Calculations on Ag2RhHfO5 in P2_1, no. 4 with r²SCAN yield a volume of 13 Å³/atom.

Calculations on RbTlFeCrVO5(PO4) in C2/m, no. 12 with r2SCAN+U yield a density of 4.46 g/cm³.